Calculated properties

Crystal; System; Functional; Result
gaseous TiF4(PH3)⁺; doublet, in loosely held pieces, cation of: tetrafluoro(phosphine)titanium; ωB97X-D3(BJ); "Hirshfeld charge of the titanium atom 0.89 e; algebraically smallest Hirshfeld charge of an individual fluorine atom -0.20 e; maximum F partial atomic charge (Hirshfeld) -0.17 e; spin population (Hirshfeld) of the titanium atom 0.01; lowest Hirshfeld spin population on a single F atom 0.00; max. Hirshfeld spin on any one F atom 0.06"
gaseous TiO(OH)⁺; singlet, cation of: hydroxooxotitanium; ωB97X-D3(BJ); "Hirshfeld charge of the titanium atom 1.28 e; Hirshfeld charge on the terminal O atom bonded to the central Ti -0.26 e; total Hirshfeld charge on the hydroxido ligand -0.03 e"